Compound & Space group & System & Theory & Remark & Substitution energy E$_{sub}$ [eV] \\
\hline
Ba2ZnSn & P21/m & Al substituting for Sn, 1 in 8 & HSE06 & doubtful: it includes the strain energy of another functional's geometry & 1.6 \\
NbMo3S3Se5 & Cm & Te substituting for Se (site 3 of 5), 1 in 10 & rev-vdW-DF2 & doubtful: it includes the strain energy of another functional's geometry & 0.7 \\
Ag2CdSnSe4 & Pm & Al substituting for Cd, 1 in 4 & r2SCAN & - & -1.2 \\
rhombohedral Rh$_{4}$SiP & No. 166 & Cl-for-P substitution, 1 in 4 & MACE-MPA-0 (machine-learned potential) & - & 5.3 \\